DFT results

Compound	Space group	Theory	Result
ordered Sn0.5Ge0.5O2	Cmmm, No. 65	MACE-MPA-0 (machine-learned potential)	bulk modulus 190 GPa
Li2MgCo intermetallic	P-42m, No. 111	PBE	energy of formation 0.20 eV per atom